Simulation summary

Calculations on the gas-phase addition CrO2Cl2 + CH3OH → CrO(CH3O)(OH)Cl2 with transition-state theory with Eckart tunneling on ωB97M-V//ωB97X-D3(BJ) (remark: not checked against measurements; may be far slower at low pressure) yield a log10 of the reaction efficiency k/k_coll at 100 °C in the high-pressure limit of -24.2, a log10 of the reaction efficiency k/k_coll at 200 °C in the high-pressure limit of -20.3, a log10 of the reaction efficiency k/k_coll at 300 °C in the high-pressure limit of -17.7 and a log10 of the reaction efficiency k/k_coll at 400 °C in the high-pressure limit of -15.8. Calculations on the reaction [C2H5O]* + Hf(NMe2)4 → NMe2* + [C2H5O]Hf(NMe2)3 (Hf(NMe2)4 = tetrakis(dimethylamido)hafnium) at a full inhibitor layer of ethanol (bound by EtOH + OH* → C2H5O* + H2O; 4.1 per nm²) on OH-terminated amorphous TiO2 (4.1 OH nm⁻²) (1.46 nm² slab cell, gas phase at 10 Pa) with transition-state theory on HSE06-D3(BJ)//r2SCAN+rVV10 (remark: not checked against measurements; no saddle was found; one patch of a glass that a learned potential made; the products lie above the transition state; with estimated vibrations) yield a log10 of the reactive sticking coefficient at 250 °C of -0.3.